Calculated properties

hybrid DFT (HSE06) gives interstitial B in cristobalite-like GeSe2 (I-42d) (with the pure elements as reservoirs) (remark: a lower state may be missing; not checked against measurements) a formation energy for E_F in the middle of the band gap of 1.93 eV, a ground-state defect charge for E_F − E_V = E_g/2 of 0.00 e, a defect formation energy ΔH_D,q (q = 0, E_F = E_V) of 1.93 eV and a defect formation energy ΔH_D,q (q = -1, E_F = E_V) of 3.31 eV.
r2SCAN + T-matrix and Boltzmann transport predicts that the H_i defect in baddeleyite-type HfO2 (charge -1, no free-carrier scattering, 1e20 defects/cm³, 300 K, relaxation-time approximation) (remark: this method missed its lab check on dopants that give free carriers; the defect's scattering is probably a little low; the host's anharmonic force constants fit less well than usual) has a 50% accumulation frequency of the lattice thermal conductivity of 2.2 THz and a mean free path below which phonons carry 50% of the heat of 39 nm.
scalar-relativistic r2SCAN gives an isolated pair of neutral Rb and Sr atoms (lowest electronic state found, relative to the separate atoms) (remark: not checked against measurements) an interaction energy at a separation of 3.5 Å of 0.292 eV, an interaction energy at a separation of 3.75 Å of 0.037 eV and an interaction energy at a separation of 4 Å of -0.117 eV.
B2GP-PLYP-D3(BJ)//ωB97X-D3(BJ) predicts that the gas-phase electron-impact dissociative ionization e + WOCl → WO⁺ + Cl + 2e (remark: not checked against measurements) has an E_th (thermochemical, 0 K) of 12.35 eV.